Q: What does r²SCAN give for the (111) surface of AgAu5 in Cm?
A: The E_surf is 0.91 J/m2.

Task: estimate the r²SCAN result for Ba8HfO24Sn7 in I4/mmm.
Answer: density ρ 7.31 g/cc, decomposition energy (negative if stable) -1 meV/atom and cohesive energy 5.46 eV atom⁻¹

Task: estimate the r²SCAN+U result for O5SrV2 in Pmmn.
Answer: density ρ 4.19 g/cc and decomposition energy (negative if stable) -1 meV/atom

Q: What does r²SCAN give for Fe2Si2U in I4/mmm (NSP calculation)?
A: The atomic volume is 14.2 Å^3/atom.

Task: estimate the r²SCAN result for NaCl-type BaO (metal: Al).
Answer: reduction potential vs. Al 0.36 V and gravimetric aluminum storage capacity in the initial reduction step 105 mAh/g

Task: estimate the r²SCAN+U result for a (01-12)-oriented Mn3O6W surface in R-3 (on: cation).
Answer: cation-site NH3 adsorption energy -1.28 eV

Q: What does r²SCAN give for O3U in Pm-3m?
A: The formation energy of a surface O vacancy is 2.46 eV.

Task: estimate the r²SCAN result for MnNi3Ga in C2/c.
Answer: elongation of the crystal's equilibrium form 1.07, flatness of the Wulff polyhedron 1.01, Wulff-averaged surface energy 1.92 J/m2, 5 nm particle formation energy -0.101 eV atom⁻¹ and equilibrium morphology sphericity 0.94

Task: estimate the r²SCAN+U+rVV10 result for O8Ti3V in C222.
Answer: formation energy from the elements -2.98 eV atom⁻¹

Task: estimate the r²SCAN+rVV10 result for a (01-18)-oriented ordered MgTe0.25Se0.75 surface in R-3m.
Answer: E_surf 0.48 J/m2

Q: What does r²SCAN give for a (010)-oriented ordered Sc0.25Ga0.75N surface in Cm?
A: The E_vac − E_VBM is 5.08 eV.

Task: estimate the r²SCAN result for Zr3GaC4 in Pm-3m.
Answer: calculated bandgap 0.00 eV